Simulation summary

r²SCAN+rVV10 with HSE06 band edges gives a Ni_Zn center in hexagonal GaZnLa₃Se₇ (P6₃) an acceptor ionization energy (0/−1) of 0.58 eV, a (0/−1) level's depth below the conduction band minimum of 1.88 eV, a (−1/−2) level relative to the valence band maximum of 1.48 eV and a (−1/−2) level's depth below the conduction band minimum of 0.97 eV.
DD-RSH-CAM predicts that O vacancy in LaTmO3 (Pnma) (site 4c at 0.45 0.25 0.62) (remark: further charges may be stable; 4f levels left out) has a (+2/+1) level relative to the valence band maximum of 4.07 eV, a (+2/+1) level's depth below the conduction band minimum of 3.68 eV, a (+1/0) level relative to the valence band maximum of 5.12 eV, a donor ionization energy (+1/0) of 2.62 eV, an acceptor ionization energy (0/−1) of 6.57 eV and a (0/−1) level's depth below the conduction band minimum of 1.18 eV.
HSE06 hybrid DFT gives a Hᵢ center in double perovskite TaInSr₂O₆ a (+1/−1) level relative to the valence band maximum of 4.36 eV and a (+1/−1) level's depth below the conduction band minimum of 1.49 eV.
HSE06 hybrid DFT gives a Kᵢ center in rhombohedral Ag₃K₃As₂ (R3̄m) a (+1/0) level relative to the valence band maximum of 1.61 eV and a donor ionization energy (+1/0) of 0.03 eV.
HSE06 hybrid DFT predicts that a Mg_Cd center in tetragonal ordered Mg₀.₅Hg₀.₂₅Cd₀.₂₅S (I4̄2m) has a (+2/0) level relative to the valence band maximum of 0.16 eV and a (+2/0) level's depth below the conduction band minimum of 2.42 eV.
r²SCAN with HSE06 band edges gives a F_S center in monoclinic ordered AgGaTe₀.₅S₁.₅ (C2) (crystallographic site 4c, frac. coords. [0.25, 0.71, 0.7]) a (+1/−1) level relative to the valence band maximum of 1.52 eV and a (+1/−1) level's depth below the conduction band minimum of 0.40 eV.
r²SCAN with HSE06 band edges gives Sn on Sb's site in half-Heusler YPdSb (F-43m) (remark: Its formation energy is below zero at every Fermi level, so either the crystal takes up this defect in bulk, or a competing phase that would limit it isn't listed) an acceptor ionization energy (0/−1) of 0.01 eV and a (0/−1) level's depth below the conduction band minimum of 0.42 eV.
HSE06 hybrid DFT predicts that a Bi_Er center in tetragonal Bi₂ErO₄Cl (P4/mmm) (remark: further charges may be stable; 4f levels left out) has a (+2/0) level relative to the valence band maximum of 0.65 eV and a (+2/0) level's depth below the conduction band minimum of 1.80 eV.
HSE06 hybrid DFT gives the Hf_Si-Va_Si complex in β-silicon nitride (remark: the host may rearrange around Hf_Si–v_Si(-1); the host may rearrange around Hf_Si–v_Si(-2); Hf_Si–v_Si can rearrange into a lower defect) a (−1/−2) level relative to the valence band maximum of 1.69 eV and a (−1/−2) level's depth below the conduction band minimum of 4.08 eV.
r²SCAN with HSE06 band edges gives Mg on Ga's site in Ga2SiSe (I-42d) an acceptor ionization energy (0/−1) of 0.36 eV and a (0/−1) level's depth below the conduction band minimum of 1.39 eV.
r²SCAN with HSE06 band edges gives a Zn_Cu center in monoclinic In₂ZnCu₂S₅ (Cm) (site at 0 0 0, multiplicity 2, Wyckoff letter a) a (+1/0) level relative to the valence band maximum of 1.14 eV and a donor ionization energy (+1/0) of 0.02 eV.
HSE06 hybrid DFT gives the C_O-Nb_Zr complex in m-zirconium dioxide (remark: C_O–Nb_Zr(+7) may not be converged; the host may rearrange around C_O–Nb_Zr(+5); C_O–Nb_Zr(+5) may not be converged) a (+7/+5) level relative to the valence band maximum of 2.27 eV and a (+7/+5) level's depth below the conduction band minimum of 2.94 eV.
r²SCAN with HSE06 band edges predicts that B on Si's site in 3C-SiC (F-43m) has an acceptor ionization energy (0/−1) of 0.18 eV and a (0/−1) level's depth below the conduction band minimum of 2.05 eV. Experimentally, SiC (3C, F-43m) has a defect level above the valence band of 0.735 eV (for B, 300 K, acceptor) and a defect level above the valence band of 735 meV (for B, acceptor, cubic site, photoluminescence).
DD-RSH-CAM gives Li on Cd's site in CdSe (P63mc) (site 2b at 1/3 2/3 0.25) (remark: further charges may be stable) a (+1/−1) level relative to the valence band maximum of 0.48 eV and a (+1/−1) level's depth below the conduction band minimum of 1.58 eV.
HSE06 hybrid DFT gives a Va_Si center in orthorhombic SrSi₆N₈ (Imm2) (crystallographic site 4d, (x, y, z) = (0, 0.37, 0.49)) a (−3/−4) level relative to the valence band maximum of 4.00 eV and a (−3/−4) level's depth below the conduction band minimum of 0.46 eV.
r2SCAN meta-GGA predicts that the N_O-Zn_Sn complex in cassiterite (tin dioxide) has a (+3/+2) level relative to the valence band maximum of 0.70 eV, a (+2/0) level relative to the valence band maximum of 1.25 eV and a (0/−2) level relative to the valence band maximum of 1.25 eV.
r²SCAN with HSE06 band edges predicts that a Hᵢ center in tetragonal magnesium germanium phosphide (MgGeP₂) (I4̄2d) has a (+1/−1) level relative to the valence band maximum of 1.49 eV and a (+1/−1) level's depth below the conduction band minimum of 0.61 eV.
r²SCAN with HSE06 band edges gives Mg on Y's site in Y4Zr3O12 (P-1) (site 2i at 0.3 0.13 0.61) (remark: further charges may be stable) a (+2/0) level relative to the valence band maximum of 0.88 eV, a (+2/0) level's depth below the conduction band minimum of 4.95 eV, an acceptor ionization energy (0/−1) of 1.09 eV and a (0/−1) level's depth below the conduction band minimum of 4.73 eV.
r²SCAN with HSE06 band edges gives Mg on Al's site in rhombohedral Al4C3 (R-3m) (site 6c at 0 0 0.29) an acceptor ionization energy (0/−1) of 0.09 eV and a (0/−1) level's depth below the conduction band minimum of 2.07 eV.
HSE06 hybrid DFT gives a Va_S center in beta-mercury sulfide (F4̄3m) (remark: further charges may be stable) a (+2/+1) level relative to the valence band maximum of 0.38 eV, a (+2/+1) level's depth below the conduction band minimum of 0.01 eV, a (+1/0) level relative to the valence band maximum of 0.39 eV and a donor ionization energy (+1/0) of 0.00 eV.
r²SCAN with HSE06 band edges gives a Va_Sn center in monoclinic SnHf₃O₈ (P2) a (−3/−4) level relative to the valence band maximum of 2.04 eV and a (−3/−4) level's depth below the conduction band minimum of 3.47 eV.
DD-RSH-CAM predicts that a Va_F center in monoclinic AsSF (P2₁/m) (remark: further charges may be stable) has a (+1/0) level relative to the valence band maximum of 1.75 eV, a donor ionization energy (+1/0) of 2.49 eV, an acceptor ionization energy (0/−1) of 3.04 eV and a (0/−1) level's depth below the conduction band minimum of 1.20 eV.
HSE06 hybrid DFT gives a Si_Al center in orthorhombic AlCuSeS (I2₁2₁2₁) a (+1/−1) level relative to the valence band maximum of 2.05 eV and a (+1/−1) level's depth below the conduction band minimum of 0.57 eV.
r²SCAN+rVV10 with HSE06 band edges predicts that a Te_Cd center in cubic ordered Cd₀.₂₅Zn₀.₇₅Te (P4̄3m) (remark: further charges may be stable) has a (+2/+1) level relative to the valence band maximum of 0.27 eV, a (+2/+1) level's depth below the conduction band minimum of 1.77 eV, a (+1/0) level relative to the valence band maximum of 0.56 eV, a donor ionization energy (+1/0) of 1.48 eV, a (0/−2) level relative to the valence band maximum of 1.43 eV and a (0/−2) level's depth below the conduction band minimum of 0.61 eV.